First-principles data

Formula, Symmetry, Case, Method, Remark, Volume per atom [Å^3/atom]
Sr3CaO4, Pm-3m, -, OFR2, -, 16.2
In6Bi3Pt, Cm, -, PET-OMat-S (machine-learned potential), doubtful: it relaxed to a cell whose proportions differ from the given one's by over 8%, 30.7
Ca2AgAs, Fm-3m, -, MACE-MPA-0 (machine-learned potential), -, 24.3
Be3Zn3Se5Te, P3m1, -, PET-OMAD-S (machine-learned potential), -, 20.5
Nb2SeS, Pmm2, -, MS-PBEl, -, 16.6
Ba2SrWO6, Fm-3m, -, HSE06, -, 15.9
Sb2OSSe, C2/m, -, r2SCAN+D3(BJ), -, 22.8
LaMn2Al2C, P4/mmm, -, SCAN+rVV10, doubtful, 16.1
Lu3Zn2Ga, P4/mmm, -, PBEsol, -, 20.2
Ba3NiO4, R-3c, -, HSE06, -, 18.4
TiW2, Cmme, -, LAK, -, 16.6
WPd3, I4/mmm, at 5 GPa, MACE-MPA-0 (machine-learned potential), -, 14.9
GaAl2BN4, I-42m, -3% biaxial strain in the (001) plane, PBEsol, -, 9.0
CsRbNaP, P63mc, -, rSCAN, -, 36.7
FePd2Cu, P4/mmm, -1.5% uniaxial strain along [001], optPBE-vdW, -, 13.9
AlBrI2, Cm, -, rVV10, -, 37.4